DFT results

According to r2SCAN+rVV10, trigonal Pt₃S₂Se₂Te₂ (P3m1, trigonal) has a unit-cell edge length a of 3.783 Å and a lattice parameter c of 15.68 Å.

At the PBEsol level, NaCd2InS4 (I-42m) shows a bulk elastic modulus of 48 GPa.

According to r2SCAN, orthorhombic AlB₇Sb₈ (Imm2, orthorhombic) has a cell volume per atom of 20.6 A^3/atom.

According to PBEsol, the (112̄0) facet of trigonal V₃WAl₂C₂ (P3m1, trigonal) (thickness t = 4.4 Å) has a γ_surf of 2.99 J m-2.